| compound | symmetry | theory | calculated band gap [eV] |
|---|---|---|---|
| Li4HgCd3S6 | P4_2cm | hybrid DFT (HSE06) | 2.43 |